Calculated properties

reactant complex of the gas-phase abstraction Ni(tmeda)Cl2 + CH3 → Ni(tmeda)Cl + CH3Cl, doublet; tmeda: tetramethylethylenediamine by PBE0-D3(BJ)//ωB97X-D3(BJ) (remark: not checked against measurements; spin-contaminated) => H_rel (298 K, separated reactants as zero) -53.4 kJ/mol